formula  case  theory  remark  result
amorphous ternary oxide containing indium and gallium in a mole ratio of 1 to 2  O atom (bonded to 1 In and 3 Ga; 2.74 Å from the defect) at an O vacancy holding one H (charge +1; as H on metal; the missing O was bonded to 1 In and 2 Ga; nearest metals Ga at 1.9 Å, In at 2.3 Å, Ga at 2.5 Å, Ga at 2.8 Å and Ga at 3.5 Å)  r2SCAN  such values missed their lab check; a learned potential made the glass  ¹⁷O quadrupole coupling constant (C_Q) 1.82 MHz; electric-field-gradient (EFG) asymmetry η 0.31
amorphous ternary oxide containing indium and zinc in a mole ratio of 1 to 3  O atom (bonded to 1 In and 3 Zn at 1.92 to 2.20 Å), defect-free, quenched sample 6  HSE06 on r2SCAN geometries  such values missed their lab check; a learned potential made the glass  ¹⁷O quadrupole coupling constant (C_Q) 3.00 MHz
amorphous Ga-Zn oxide (Ga:Zn = 2:1)  O atom (bonded to 3 Ga at 1.94 to 1.99 Å), defect-free, quenched sample 3  HSE06 on r2SCAN geometries  such values missed their lab check; a learned potential made the glass  ¹⁷O quadrupole coupling constant (C_Q) 3.44 MHz
amorphous ternary oxide containing gallium and zinc in a mole ratio of 1 to 5  O atom (bonded to 4 Zn; 2.70 Å from the defect) at interstitial H (charge -1; as H on metal; nearest metals Zn at 1.7 Å, Ga at 1.8 Å, Zn at 2.2 Å, Zn at 3.0 Å and Zn at 3.1 Å)  HSE06 on r2SCAN geometries  such values missed their lab check; a learned potential made the glass; usually not the lowest form at this charge; the sign means little, as η is near 1  ¹⁷O quadrupole coupling constant (C_Q) -1.77 MHz
amorphous In-Ga oxide (In:Ga = 2:1)  O atom (bonded to 3 In and 1 Ga at 2.06 to 2.26 Å), defect-free, quenched sample 5  HSE06 on r2SCAN geometries  such values missed their lab check; a learned potential made the glass  ¹⁷O quadrupole coupling constant (C_Q) -1.74 MHz
amorphous InGaZnO4 (cooled at 270 K/ps)  O atom (bonded to 3 In; 3.74 Å from the defect) at an O vacancy with one H 3.6 Å away (charge -1; as H on metal; the missing O was bonded to 2 In and 1 Ga; the metals nearest to the vacant site are Zn at 1.5 Å, In at 1.9 Å, Zn at 2.1 Å, Zn at 2.6 Å and Ga at 3.0 Å)  r2SCAN  such values missed their lab check; a learned potential made the glass; metals trap two of the electrons, and in HSE06 such forms are almost never as stable as charge +1; includes a lasting rearrangement of the glass  ¹⁷O quadrupole coupling constant (C_Q) 4.97 MHz; electric-field-gradient (EFG) asymmetry η 0.45
amorphous Ga2O3  O atom (bonded to 3 Ga at 1.85 to 2.01 Å), defect-free, quenched sample 8  HSE06 on r2SCAN geometries  such values missed their lab check; a learned potential made the glass  ¹⁷O quadrupole coupling constant (C_Q) 5.89 MHz
amorphous ternary oxide containing gallium and zinc in a mole ratio of 1 to 1  O atom (bonded to 2 Ga and 1 Zn; 3.47 Å from the defect) at interstitial H (charge -1; as H on metal; nearest metals Zn at 1.6 Å, Ga at 1.8 Å, Zn at 2.4 Å, Ga at 3.0 Å and Zn at 3.1 Å)  LAK on r2SCAN geometries  such values missed their lab check; a learned potential made the glass; usually not the lowest form at this charge  ¹⁷O quadrupole coupling constant (C_Q) 5.01 MHz
amorphous multicomponent oxide with In, Ga and Zn cations in a mole ratio of 3:2:1  O atom (bonded to 3 In and 1 Ga at 1.83 to 2.57 Å), defect-free, quenched sample 8  HSE06 on r2SCAN geometries  such values missed their lab check; a learned potential made the glass; the sign means little, as η is near 1  ¹⁷O quadrupole coupling constant (C_Q) 2.08 MHz
amorphous multicomponent oxide with In, Ga and Zn cations in a mole ratio of 4:1:1  O atom (bonded to 2 In and 1 Ga; to 2 In, 1 Ga and 1 Zn without the defect; 2.37 Å from the defect) at an O vacancy (charge +2; the missing O was bonded to 4 In; nearest metals In at 2.2 Å, In at 2.4 Å, In at 2.5 Å, In at 2.7 Å and In at 3.6 Å)  HSE06 on r2SCAN geometries  such values missed their lab check; a learned potential made the glass  ¹⁷O quadrupole coupling constant (C_Q) 5.32 MHz
amorphous ternary oxide containing indium and zinc in a mole ratio of 5 to 1  O atom (bonded to 2 In and 2 Zn; 2.60 Å from the defect) at an O vacancy holding one H (charge +1; as H on metal; the missing O was bonded to 3 In and 1 Zn; nearest metals In at 1.8 Å, In at 2.0 Å, Zn at 2.2 Å, In at 2.4 Å and In at 3.4 Å)  LAK on r2SCAN geometries  such values missed their lab check; a learned potential made the glass; includes a lasting rearrangement of the glass  ¹⁷O quadrupole coupling constant (C_Q) -2.20 MHz
amorphous multicomponent oxide with In, Ga and Zn cations in a mole ratio of 2:1:2  O atom (bonded to 1 In, 1 Ga and 1 Zn; 2.46 Å from the defect) at interstitial H (charge +1; as a hydroxyl; nearest metals Zn at 2.4 Å, In at 2.7 Å, In at 2.7 Å, In at 2.8 Å and Zn at 2.9 Å)  HSE06 on r2SCAN geometries  such values missed their lab check; a learned potential made the glass  ¹⁷O quadrupole coupling constant (C_Q) 4.70 MHz
amorphous multicomponent oxide with In, Ga and Zn cations in a mole ratio of 1:3:6  O atom (bonded to 2 Ga and 1 Zn; 3.13 Å from the defect) at an O vacancy holding one H (charge -1; as H on metal; the missing O was bonded to 2 Ga and 2 Zn; nearest metals Zn at 1.8 Å, Zn at 2.2 Å, Ga at 2.7 Å, Ga at 3.1 Å and Ga at 3.4 Å)  LAK on r2SCAN geometries  such values missed their lab check; a learned potential made the glass; it may ionize in a larger cell; metals trap two of the electrons, and in HSE06 such forms are almost never as stable as charge +1  ¹⁷O quadrupole coupling constant (C_Q) 4.66 MHz
amorphous ternary oxide containing indium and zinc in a mole ratio of 1 to 2  O atom (bonded to 1 In and 3 Zn; 2.63 Å from the defect) at an O vacancy with one H 2.9 Å away (charge -1; as H on metal; the missing O was bonded to 4 Zn; the metals nearest to the vacant site are Zn at 1.5 Å, Zn at 1.6 Å, Zn at 1.8 Å, Zn at 2.3 Å and Zn at 3.2 Å)  r2SCAN  such values missed their lab check; a learned potential made the glass; it may ionize in a larger cell; metals trap two of the electrons, and in HSE06 such forms are almost never as stable as charge +1  ¹⁷O quadrupole coupling constant (C_Q) -4.16 MHz; electric-field-gradient (EFG) asymmetry η 0.60
amorphous ternary oxide containing indium and gallium in a mole ratio of 3 to 1  O atom (bonded to 1 In and 2 Ga; 3.66 Å from the defect) at an O vacancy (charge 0; the missing O was bonded to 4 In; nearest metals In at 1.8 Å, In at 2.0 Å, In at 2.4 Å, In at 2.6 Å and In at 3.3 Å)  LAK on r2SCAN geometries  such values missed their lab check; a learned potential made the glass; it may ionize in a larger cell  ¹⁷O quadrupole coupling constant (C_Q) 2.72 MHz
amorphous multicomponent oxide with In, Ga and Zn cations in a mole ratio of 2:3:1  O atom (bonded to 3 Ga; 2.54 Å from the defect) at interstitial H (charge +1; as a hydroxyl; nearest metals Ga at 2.4 Å, Ga at 2.5 Å, In at 2.7 Å, Ga at 2.9 Å and Ga at 3.0 Å)  HSE06 on r2SCAN geometries  such values missed their lab check; a learned potential made the glass; the sign means little, as η is near 1  ¹⁷O quadrupole coupling constant (C_Q) 4.31 MHz
amorphous In-Ga-Zn oxide (In:Ga:Zn = 1:1:4)  O atom (bonded to 2 In and 2 Zn at 2.01 to 2.15 Å), defect-free, quenched sample 5  HSE06 on r2SCAN geometries  such values missed their lab check; a learned potential made the glass  ¹⁷O quadrupole coupling constant (C_Q) 1.99 MHz
amorphous ternary oxide containing indium and gallium in a mole ratio of 1 to 5  O atom (bonded to 2 Ga; to 1 In and 2 Ga without the defect; 3.63 Å from the defect) at interstitial H (charge -1; as a hydroxyl; nearest metals Ga at 2.5 Å, Ga at 2.6 Å, Ga at 2.8 Å, Ga at 3.0 Å and Ga at 3.2 Å)  LAK on r2SCAN geometries  such values missed their lab check; a learned potential made the glass; metals trap two of the electrons, and in HSE06 such forms are almost never as stable as charge +1; includes a lasting rearrangement of the glass; the sign means little, as η is near 1  ¹⁷O quadrupole coupling constant (C_Q) -4.01 MHz
amorphous multicomponent oxide with In, Ga and Zn cations in a mole ratio of 2:1:3  O atom (bonded to 1 In and 2 Ga; 3.72 Å from the defect) at interstitial H (charge -1; as a hydroxyl; nearest metals Ga at 2.3 Å, In at 2.7 Å, Zn at 2.7 Å, In at 2.9 Å and In at 3.0 Å)  HSE06 on r2SCAN geometries  such values missed their lab check; a learned potential made the glass; the structure isn't a minimum in HSE06; it may ionize in a larger cell; metals trap two of the electrons, and in HSE06 such forms are almost never as stable as charge +1  ¹⁷O quadrupole coupling constant (C_Q) 4.02 MHz
amorphous ternary oxide containing gallium and zinc in a mole ratio of 1 to 2  O atom (bonded to 4 Zn; 3.95 Å from the defect) at an O vacancy (charge 0; the missing O was bonded to 1 Ga and 3 Zn; nearest metals Ga at 1.4 Å, Zn at 2.0 Å, Zn at 2.4 Å, Zn at 2.5 Å and Ga at 3.4 Å)  LAK on r2SCAN geometries  such values missed their lab check; a learned potential made the glass; includes a lasting rearrangement of the glass  ¹⁷O quadrupole coupling constant (C_Q) -1.98 MHz
amorphous In-Zn oxide (In:Zn = 1:5)  O atom (bonded to 2 In and 2 Zn at 2.00 to 2.21 Å), defect-free, quenched sample 5  r2SCAN  such values missed their lab check; a learned potential made the glass  ¹⁷O quadrupole coupling constant (C_Q) 2.25 MHz; electric-field-gradient (EFG) asymmetry η 0.41
amorphous In-Ga-Zn oxide (In:Ga:Zn = 1:2:1)  O atom (bonded to 3 In; to 3 In and 1 Zn without the defect; 3.47 Å from the defect) at an O vacancy holding two H (charge +2; as one H on metal and a hydroxyl; the missing O was bonded to 2 Ga and 1 Zn; nearest metals Ga at 1.7 Å, Zn at 2.1 Å, Ga at 2.9 Å, Ga at 3.1 Å and Zn at 3.3 Å)  LAK on r2SCAN geometries  such values missed their lab check; a learned potential made the glass; includes a lasting rearrangement of the glass  ¹⁷O quadrupole coupling constant (C_Q) 3.49 MHz
amorphous In-Zn oxide (In:Zn = 2:1)  O atom (bonded to 2 In and 2 Zn; 2.84 Å from the defect) at an O vacancy holding one H (charge +1; as H on metal; the missing O was bonded to 3 In; nearest metals In at 2.1 Å, In at 2.2 Å, In at 2.5 Å, Zn at 3.1 Å and Zn at 3.1 Å)  LAK on r2SCAN geometries  such values missed their lab check; a learned potential made the glass  ¹⁷O quadrupole coupling constant (C_Q) 2.74 MHz
amorphous ternary oxide containing indium and zinc in a mole ratio of 1 to 1  O atom (bonded to 3 In and 1 Zn; 3.86 Å from the defect) at an O vacancy with one H 2.3 Å away (charge -1; as H on metal; the missing O was bonded to 1 In and 3 Zn; the metals nearest to the vacant site are In at 1.9 Å, Zn at 2.0 Å, Zn at 2.2 Å, Zn at 2.2 Å and In at 3.0 Å)  HSE06 on r2SCAN geometries  such values missed their lab check; a learned potential made the glass; it may ionize in a larger cell; metals trap two of the electrons, and in HSE06 such forms are almost never as stable as charge +1  ¹⁷O quadrupole coupling constant (C_Q) -3.41 MHz